{"compound": "bare Rh(111) slab", "system": "surface Rh atom (bonded to 9 Rh, and to 2 C of the adsorbate; 0.2 Å above the adsorbate-free surface's top heavy atom) beside intact adsorbed acetylacetone (enol), θ = 1.01 nm⁻²", "method": "r2SCAN ΔSCF on r2SCAN+rVV10 geometries", "remark": "its lab check passed, but had no case like this", "Rh 3d5/2 core-electron binding energy (CEBE) from E_F on a scale anchored to one measured line [eV]": 307.21, "ΔE_B(Rh 3d5/2) relative to the substrate line [eV]": -0.01, "Rh 3d5/2 BE shift from the substrate line (initial-state part only) [eV]": -0.31, "Rh 3d5/2 XPS shift due to final-state effects, measured from the substrate's own peak [eV]": 0.30}